Computed values

formula & space group & theory & remark & E$_{f}$ [eV atom⁻¹] \\
\hline
CoFeNiV & Pmmm, No. 47 & DFT (r2SCAN) & doubtful & -0.14 \\
ordered Hf$_{1.5}$Zr$_{0.5}$C & C2/m, No. 12 & DFT (PBEsol) & - & -0.70 \\
NbSe2 & P63/mmc & r2SCAN+D3(BJ) & - & -0.98 \\
O$_{3}$Sr$_{2}$V & C2/m, No. 12 & DFT (LDA) & doubtful: it includes the strain energy of another functional's geometry & -2.56 \\
Au$_{2}$HfK$_{2}$Te$_{4}$ & C222, No. 21 & DFT (PBEsol) & - & -0.60 \\
Au$_{4}$W & I4/m, No. 87 & DFT (r2SCAN) & - & 0.45 \\
BiC$_{2}$P$_{3}$Y$_{8}$ & Amm2, No. 38 & PET-OMat-S (machine-learned potential) & - & -0.79 \\
HgPbS$_{3}$SeZn$_{2}$ & Cm, No. 8 & hybrid DFT (HSE06) & - & -0.58 \\
Co$_{3}$Cr$_{5}$ & Cmmm, No. 65 & MACE-MPA-0 (machine-learned potential) & - & 0.12 \\
ordered Zr$_{0.5}$Ti$_{0.5}$AsSe & C2/c, No. 15 & DFT (LDA) & doubtful: it includes the strain energy of another functional's geometry & -1.05 \\
Al$_{2}$Ca$_{2}$Se$_{3}$Te$_{2}$ & P-3m1, No. 164 & vdW-DF & - & -1.40 \\
BaO$_{6}$Pb$_{2}$Zr & P4mm, No. 99 & hybrid DFT (HSE06) & - & -2.13 \\
AuLuPd$_{3}$ & P-1, No. 2 & hybrid DFT (HSE06) & doubtful: it includes the strain energy of another functional's geometry & -0.78 \\
CuGeInS$_{4}$ & I-4, No. 82 & WC & - & -0.45 \\
Au$_{4}$Ga$_{3}$Sb$_{3}$ & P3m1, No. 156 & hybrid DFT (HSE06) & - & -0.09 \\
BiIn$_{2}$S & P4/mmm, No. 123 & hybrid DFT (HSE06) & - & -0.17 \\